First-principles data

Compound & Space group & Case & Method & Remark & Result \\
\hline
Ag5InF8 & C2/m & - & r2SCAN & without LO-TO splitting & highest Γ-point phonon frequency 463 cm⁻¹ \\
ordered MgSe0.25Te0.75 & R3m & (0001)-plane biaxial strain: -2.4%, cell clamped out of plane & r2SCAN & - & mean NN distance 2.670 Å; shortest Te–neighbor distance in the first coordination shell 2.728 Å; longest center-to-vertex distance in the Te coordination polyhedron 2.761 Å \\
LiHgSeI & R3m & - & PBEsol & - & lowest optical-branch frequency at the BZ center (negative for an imaginary mode) 25.11 cm⁻¹ \\
Zn7S2Se3Te2 & R3m & - & AM05 & - & CBM effective mass 0.11 m₀ \\
Cd2MgZn3O6 & P1 & - & MACE-MPA-0 (machine-learned potential) & - & cell volume per atom 13.7 Å³ per atom \\
Al5N2PAs2 & R3m & at 8 GPa & PBEsol & without LO-TO splitting & highest Γ-point phonon frequency 721 cm⁻¹ \\
SrSnF6 & Fm-3m & - & GLLB-SC & - & CBM effective mass 0.97 m₀ \\
PdF3 & R-3c & - & BLYP & - & density of states N(E) averaged over approximately EF ± 0.2 eV 0.770 states/eV per atom \\
TiMoInC & P-6m2 & - & r2SCAN & - & cell volume per atom 14.6 Å³ per atom \\
Rb2PbZnF6 & Fm-3m & - & r2SCAN & - & D_calc 5.307 g cm⁻³; mean NN distance 2.291 Å; lattice parameter along the a axis 8.869 Å; average nearest-neighbor distance at the 6-coordinate Pb site 2.403 Å \\
In2Ga3BSb6 & Pmm2 & - & AM05 & - & cell volume per atom 28.7 Å³ per atom \\
Ba2RuZnO6 & Fm-3m & - & PBEsol & not the ground state & bulk modulus 142 GPa \\